## cubic Gd3As5O12 (I-43m)
r2SCAN results
theoretical band-gap energy: 3.66 eV